* Y4Ga3Al in Pmm2, neutral Al interstitial, 32-atom cell, from the pure elements: r²SCAN (remark: doubtful: a label or description may not fit the structure that was computed) energy of formation 0.8 eV
* Fr2PtH2 in I4/mmm, (100) surface, 6.6 Å film: r²SCAN γ_surf 0.6 J m-2
* hexagonal Y₂PdAs₂ (112̄0) surface in P6₃mc, no. 186, 6.4 Å thick film: rMS-RPBEl (remark: doubtful: it includes the strain energy of another functional's geometry) γ_surf 1.2 J m-2
* tetragonal Ga₂SiSe in I4̄2d, no. 122: HSE calculated minimum direct band gap 1.776 eV